Calculated properties

## NaCuNiSe2 in Cm
SevenNet-0 (machine-learned potential) results
Hill-averaged shear modulus G_H: 14.73 GPa
VRH Young's modulus: 39.97 GPa
frequency of the highest optical mode at Γ in the computed cell: 188.2 1/cm
ν_H: 0.357
longitudinal sound velocity v_l (polycrystalline): 3.561 km s⁻¹
transverse elastic wave velocity in the polycrystal: 1.681 km s⁻¹

## TiB in I41/amd
PET-OMat-S (machine-learned potential) results
Hill-averaged shear modulus G_H: 165.5 GPa
VRH Young's modulus: 387.1 GPa
second-order elastic constant C11: 381.1 GPa
second-order elastic constant C12: 113.2 GPa
second-order elastic constant C13: 95.76 GPa
second-order elastic constant C33: 384.7 GPa
experiment: TiB (phase not stated): Young's modulus 371 GPa (reinforcing phase in titanium alloy)

## TaPt2Ni in I4/mmm
MACE-MPA-0 (machine-learned potential) results
Hill-averaged shear modulus G_H: 110.8 GPa
VRH Young's modulus: 293.1 GPa
second-order elastic constant C11: 381.0 GPa
second-order elastic constant C12: 236.1 GPa
second-order elastic constant C13: 212.8 GPa
second-order elastic constant C33: 390.6 GPa

## MnPt7 in R-3m
DFT (PBEsol) results
Hill-averaged shear modulus G_H: 86.33 GPa
VRH Young's modulus: 233.7 GPa
second-order elastic constant C11: 392.7 GPa
second-order elastic constant C12: 211.4 GPa
second-order elastic constant C13: 196.2 GPa
second-order elastic constant C33: 399.4 GPa

## PdNi2CuIn2 in Cmmm, orthorhombic
PET-OMat-S (machine-learned potential) results
Hill-averaged shear modulus G_H: 35.15 GPa
VRH Young's modulus: 94.74 GPa
ν_H: 0.348
longitudinal sound velocity v_l (polycrystalline): 4.290 km s⁻¹
transverse elastic wave velocity in the polycrystal: 2.073 km s⁻¹
elastic Debye temperature θ_D: 267.2 K

## Zr3GeP in P-1, triclinic
PET-OMAD-S (machine-learned potential) results
Hill-averaged shear modulus G_H: 42.61 GPa
VRH Young's modulus: 113.8 GPa
frequency of the highest optical mode at Γ in the computed cell: 461.5 1/cm
E − E(Cmcm ordering): 109.6 meV atom⁻¹
ν_H: 0.335
longitudinal sound velocity v_l (polycrystalline): 5.194 km s⁻¹

## Ca2CdTe3 in Immm, orthorhombic
PET-OMAD-S (machine-learned potential) results
Hill-averaged shear modulus G_H: 22.36 GPa
VRH Young's modulus: 56.42 GPa
ν_H: 0.262
longitudinal sound velocity v_l (polycrystalline): 3.605 km s⁻¹
transverse elastic wave velocity in the polycrystal: 2.048 km s⁻¹
elastic Debye temperature θ_D: 218.5 K

## TiTaCo4Ni2 in Pmm2, orthorhombic
EAM (force field) results
Hill-averaged shear modulus G_H: 68.72 GPa
VRH Young's modulus: 182.8 GPa
ν_H: 0.330
longitudinal sound velocity v_l (polycrystalline): 5.261 km s⁻¹
transverse elastic wave velocity in the polycrystal: 2.648 km s⁻¹
elastic Debye temperature θ_D: 382.7 K

## NaScTe2 in P63/mmc
PET-OMAD-S (machine-learned potential) results
Hill-averaged shear modulus G_H: 16.76 GPa
VRH Young's modulus: 43.33 GPa
second-order elastic constant C11: 67.14 GPa
second-order elastic constant C12: 20.28 GPa
second-order elastic constant C13: 21.37 GPa
second-order elastic constant C33: 54.74 GPa

## AgIn5 in I4/mcm
SevenNet-l3i5 (machine-learned potential) results
Hill-averaged shear modulus G_H: 4.07 GPa
VRH Young's modulus: 11.80 GPa
second-order elastic constant C11: 44.05 GPa
second-order elastic constant C12: 33.57 GPa
second-order elastic constant C13: 35.38 GPa
second-order elastic constant C33: 43.45 GPa

## CuAlS2 in P42/m, tetragonal
PET-MAD-S 1.6 (machine-learned potential) results
Hill-averaged shear modulus G_H: 7.48 GPa
VRH Young's modulus: 19.03 GPa
second-order elastic constant C11: 22.19 GPa
second-order elastic constant C12: 5.76 GPa
second-order elastic constant C13: 3.76 GPa
second-order elastic constant C33: 65.96 GPa

## ZnIn2GeN4 in I-42m, tetragonal
DFT-LDA results
Hill-averaged shear modulus G_H: 68.80 GPa
VRH Young's modulus: 180.3 GPa
second-order elastic constant C11: 212.7 GPa
second-order elastic constant C12: 128.7 GPa
second-order elastic constant C13: 133.8 GPa

## MgCdHg2Te4 in R3m, rhombohedral
PET-MAD-S 1.6+D3(BJ) (machine-learned potential) results
Hill-averaged shear modulus G_H: 10.06 GPa
VRH Young's modulus: 27.84 GPa
second-order elastic constant C11: 58.39 GPa
second-order elastic constant C12: 33.19 GPa
second-order elastic constant C13: 28.57 GPa
second-order elastic constant C33: 62.35 GPa

## In3Ga2As3Sb2 in Imm2, orthorhombic
MACE-MPA-0 (machine-learned potential) results
Hill-averaged shear modulus G_H: 21.24 GPa
VRH Young's modulus: 55.57 GPa
ν_H: 0.308
Vickers hardness (empirical model): 3.207 GPa
longitudinal sound velocity v_l (polycrystalline): 3.795 km s⁻¹
transverse elastic wave velocity in the polycrystal: 1.998 km s⁻¹

## Pd4MnNi4 in I4/mmm
SevenNet-0 (machine-learned potential) results
Hill-averaged shear modulus G_H: 44.40 GPa
VRH Young's modulus: 121.3 GPa
second-order elastic constant C11: 239.7 GPa
second-order elastic constant C12: 80.36 GPa
second-order elastic constant C13: 130.3 GPa
second-order elastic constant C33: 195.1 GPa

## L12 ZrIr3
SevenNet-l3i5 (machine-learned potential) results
Hill-averaged shear modulus G_H: 103.5 GPa
VRH Young's modulus: 275.6 GPa
second-order elastic constant C11: 381.9 GPa
second-order elastic constant C12: 218.8 GPa
second-order elastic constant C44: 121.3 GPa
ν_H: 0.332

## RbSeO4F in P-1, triclinic
SevenNet-l3i5 (machine-learned potential) results
Hill-averaged shear modulus G_H: 4.75 GPa
VRH Young's modulus: 12.26 GPa
ν_H: 0.291
longitudinal sound velocity v_l (polycrystalline): 2.255 km s⁻¹
transverse elastic wave velocity in the polycrystal: 1.225 km s⁻¹
elastic Debye temperature θ_D: 153.7 K

## C7H8O2Te in P-1
rVV10 results
Hill-averaged shear modulus G_H: 5.59 GPa
VRH Young's modulus: 14.62 GPa
ν_H: 0.307

## BaP2HfO6 in R-3, rhombohedral
MACE-MPA-0+D3(BJ) (machine-learned potential) results
remark: doubtful: it relaxed to a cell whose proportions differ from the given one's by over 8%
Hill-averaged shear modulus G_H: 36.68 GPa
VRH Young's modulus: 94.76 GPa
second-order elastic constant C11: 138.5 GPa
second-order elastic constant C12: 29.28 GPa
second-order elastic constant C13: 61.76 GPa
second-order elastic constant C33: 99.78 GPa

## Hf2Ti2BiSb in I4mm, tetragonal
PET-MAD-S 1.6 (machine-learned potential) results
Hill-averaged shear modulus G_H: 32.91 GPa
VRH Young's modulus: 89.71 GPa
second-order elastic constant C11: 129.8 GPa
second-order elastic constant C12: 94.42 GPa
second-order elastic constant C13: 95.67 GPa
second-order elastic constant C33: 155.0 GPa

## Gd2AgPtAl8Ge4 in C2/m, monoclinic
SevenNet-l3i5 (machine-learned potential) results
Hill-averaged shear modulus G_H: 21.15 GPa
VRH Young's modulus: 58.69 GPa
ν_H: 0.388
longitudinal sound velocity v_l (polycrystalline): 4.461 km s⁻¹
transverse elastic wave velocity in the polycrystal: 1.911 km s⁻¹
elastic Debye temperature θ_D: 236.3 K

## Sr2Cu2GaGe3 in Amm2, orthorhombic
PET-OMAD-S (machine-learned potential) results
Hill-averaged shear modulus G_H: 33.46 GPa
VRH Young's modulus: 84.62 GPa
ν_H: 0.265
longitudinal sound velocity v_l (polycrystalline): 4.155 km s⁻¹
transverse elastic wave velocity in the polycrystal: 2.351 km s⁻¹
elastic Debye temperature θ_D: 285.7 K

## NdScOS2 in P4/nmm, tetragonal
MACE-MPA-0 (machine-learned potential) results
Hill-averaged shear modulus G_H: 40.17 GPa
VRH Young's modulus: 103.1 GPa
second-order elastic constant C11: 145.2 GPa
second-order elastic constant C12: 47.89 GPa
second-order elastic constant C13: 46.74 GPa
second-order elastic constant C33: 142.9 GPa

## Ir3InB in R-3m
MACE-MPA-0 (machine-learned potential) results
Hill-averaged shear modulus G_H: 75.13 GPa
VRH Young's modulus: 198.8 GPa
second-order elastic constant C11: 350.7 GPa
second-order elastic constant C12: 169.7 GPa
second-order elastic constant C13: 94.83 GPa
second-order elastic constant C33: 288.1 GPa